Q: What does r2SCAN+rVV10 give for the reaction Ga(CH3)3(g) → Ga(CH3)2* + CH3* (dissociative adsorption) at the two atoms of one dimer (bare As and bare As) on clean InAs(001)-β2(2×4) (the dimer is a top one, 2.96 nm² cell)?
A: The bond distance of the new Ga-As bond in the product state is 2.49 angstrom and the bond distance of the new C-As bond in the product state is 1.98 angstrom.